Computed values

formula  space group  theory  density [g/cm³]  mean distance to the nearest neighbour [Å]  lattice constant a [Å]  lattice constant b [Å]  lattice constant c [Å]  β of the conventional cell [°]
ordered CdSe0.25S0.25Te0.5  Pm  PBEsol  5.610  2.650  7.617  4.409  14.61  100.1